Computed values

1. CsKAl6O4N4 (C222): r²SCAN bulk modulus 124 GPa
2. Na2CoN (P-3m1): r²SCAN bulk modulus 56 GPa
3. orthorhombic CaTiO3 (Pnma): GGA-PBEsol bulk modulus 186 GPa [experimental value: bulk modulus 171 GPa (GdFeO3-type perovskite, isothermal, from high-pressure compression)]
4. Hf3Hg2N2 (R-3m): r²SCAN bulk modulus 157 GPa
5. Au6AlSe2 (C2): r²SCAN bulk modulus 75 GPa
6. RuZn2H6 (R-3): r²SCAN bulk modulus 34 GPa
7. YPd4AgHg (Cmmm): r²SCAN bulk modulus 129 GPa
8. Zr3PbSnC2 (P2/m): r²SCAN bulk modulus 121 GPa
9. LiMg4AlV4O10 (P-1): r²SCAN+U bulk modulus 170 GPa
10. Zr3Ta8C7 (P-3m1): GGA-PBEsol bulk modulus 257 GPa
11. RuTa2O6 (P4_2/mnm): r²SCAN+U bulk modulus 229 GPa
12. Cs8Fe8SnGe15O48 (P1): r²SCAN+U bulk modulus 34 GPa
13. BaSr4ZnBeTiN6 (P4/nmm): r²SCAN bulk modulus 84 GPa
14. MoAlSi (C2): r²SCAN bulk modulus 189 GPa
15. Zr2SiAsSe2 (Pmmm): r²SCAN bulk modulus 95 GPa
16. Be4TeO7 (F-43m): r²SCAN bulk modulus 201 GPa